Simulation summary

tetragonal rutile SnO2, N_O, net spin 1 μB at charge +4 and 2 μB at charge +3, in a metastable form at charge +4 / HSE (remark: it has rearranged away from the named sites; the same atoms are lower as another defect; one charge is never the lowest (negative U); an unsure charge correction; one vibration describes it poorly; from an extrapolated curve; such values missed their lab check) / Huang–Rhys S of the final charge state +4 after a vertical transition at the geometry of charge state +3 35 / Huang–Rhys S of the final charge state +3 after a vertical transition at the geometry of charge state +4 120
β-Ga2O3 (space group No. 12), Al_Ga–V_O pair, on the O site with 3 Ga neighbours at a mean 1.91 Å and the Ga site with 6 O neighbours at a mean 2.00 Å, net spin 0 μB at charge +2 and 1 μB at charge +1, in a metastable form at charge +2 / HISS (remark: one charge is never the lowest (negative U); the pair isn't bound at some charges; one vibration describes it poorly; from an extrapolated curve; such values missed their lab check) / Huang–Rhys S of the final charge state +1 after a vertical transition at the geometry of charge state +2 82
ZnTe, Sb_Zn, net spin 1 μB at charge 0 and 0 μB at charge -1 / DD-r2SCAN (remark: one vibration describes it poorly; such values missed their lab check) / Huang–Rhys S of the final charge state 0 after a vertical transition at the geometry of charge state -1 52 / effective phonon energy at charge 0, 0/-1 configuration coordinate 14 meV / Huang–Rhys S of the final charge state -1 after a vertical transition at the geometry of charge state 0 36 / effective phonon energy at charge -1, 0/-1 configuration coordinate 13 meV / photoluminescence linewidth at 0 K for recombination of a conduction-band electron with the defect in charge state 0 0.08 eV / emission linewidth at 0 K for hole capture by the -1 charge state 0.11 eV
beta-Si3N4, Al_Si–H_i pair, net spin 1 μB at charge -1 and 0 μB at charge -2 / r²SCAN (remark: one charge is never the lowest (negative U); it has rearranged away from the named sites; the pair isn't bound at some charges; one vibration describes it poorly; such values missed their lab check) / Huang–Rhys S of the final charge state -1 after a vertical transition at the geometry of charge state -2 34 / effective phonon energy at charge -1, -1/-2 configuration coordinate 52 meV / Huang–Rhys S of the final charge state -2 after a vertical transition at the geometry of charge state -1 16 / effective phonon energy at charge -2, -1/-2 configuration coordinate 101 meV / photoluminescence linewidth at 0 K for recombination of a conduction-band electron with the defect in charge state -1 0.46 eV
cubic Y2O3, Ge_Y, on the Y site with 6 O neighbours at a mean 2.28 Å, net spin 0 μB at charge -1 and 1 μB at charge -2, in a metastable form at charge -1 / r²SCAN (remark: one vibration describes it poorly; from an extrapolated curve; such values missed their lab check) / Huang–Rhys S of the final charge state -2 after a vertical transition at the geometry of charge state -1 66
GaN, Sn_Ga–H_i pair, net spin 0 μB at charge +2 and 1 μB at charge +1, in a metastable form at charge +2 / DD-r2SCAN (remark: one charge is never the lowest (negative U); the pair isn't bound at some charges; one vibration describes it poorly; from an extrapolated curve; such values missed their lab check) / Huang–Rhys S of the final charge state +1 after a vertical transition at the geometry of charge state +2 32
α-Al2O3 (space group No. 167), Ta_i, net spin 1 μB at charge 0 and 2 μB at charge -1, in a metastable form at charge 0 / HISS (remark: one charge is never the lowest (negative U); the spin is unsure; one vibration describes it poorly; such values missed their lab check) / Huang–Rhys S of the final charge state 0 after a vertical transition at the geometry of charge state -1 47 / effective phonon energy at charge 0, 0/-1 configuration coordinate 42 meV / effective phonon energy at charge -1, 0/-1 configuration coordinate 48 meV / emission linewidth at 0 K for hole capture by the -1 charge state 0.52 eV
diamond cubic Si (space group Fd-3m), Ge on Si's site next to interstitial Si, net spin 1 μB at charge +1 and 0 μB at charge 0, in a metastable form at charge 0 / r²SCAN (remark: one charge is never the lowest (negative U); it has rearranged away from the named sites; one vibration describes it poorly; such values missed their lab check) / Huang–Rhys S of the final charge state +1 after a vertical transition at the geometry of charge state 0 20 / effective phonon energy at charge +1, +1/0 configuration coordinate 18 meV / Huang–Rhys S of the final charge state 0 after a vertical transition at the geometry of charge state +1 16 / effective phonon energy at charge 0, +1/0 configuration coordinate 12 meV / photoluminescence linewidth at 0 K for recombination of a conduction-band electron with the defect in charge state +1 0.08 eV